First-principles data

HSE06-D3(BJ)//r2SCAN+rVV10 gives a full inhibitor layer of p-toluidine (bound by toluidine + OH* → C7H8N* + H2O) on non-crystalline HfO2 with 6.7 surface OH groups per square nanometer (1.19 nm² cell, 4.2 molecules per nm²) (remark: r2SCAN+rVV10 missed its lab check on layers' densities and losses; one patch of a glass that a learned potential made; the full layer is unfavourable at 200 °C and 100 Pa) a mean reaction energy per molecule of 0.10 eV.